Calculated properties

At the r²SCAN on r²SCAN+rVV10 geometries level, HfS2, P-3m1 phase, with 2.08% of Hf replaced by V (3.1 × 10^20 cm^-3) (bulk layered crystal, periodic array of neutral dopants, at the undoped r2SCAN+rVV10 lattice, no spin-orbit coupling) (remark: not checked against measurements) shows a shift of the valence band maximum on doping, referenced to the host atomic cores of 0.009 eV, a remaining spectral weight at the top of the valence band of 100 %, a V character at the top of the valence band of 0.1 %, a VBM exchange splitting ΔEex (minority − majority) of -0.002 eV, a shift of the conduction band minimum on doping, referenced to the host atomic cores of 0.025 eV and a retained spectral weight at the conduction band minimum (CBM) of 80 %. According to TASK on r²SCAN geometries, InAlP2 in the P-4m2 structure with 12.5% Be occupancy of the Al sublattice (1.4×10²¹ cm⁻³) (ordered alloy, periodic array of neutral dopants, at the undoped r2SCAN lattice, no spin-orbit coupling) (remark: not checked against measurements) has a shift of the valence band maximum on doping, referenced to the host atomic cores of 0.146 eV, a remaining spectral weight at the top of the valence band of 99 %, a Be character at the top of the valence band of 0.8 %, a shift of the conduction band minimum on doping, referenced to the host atomic cores of 0.137 eV, a retained spectral weight at the conduction band minimum (CBM) of 100 % and a beryllium character of the conduction band edge of 1.2 %.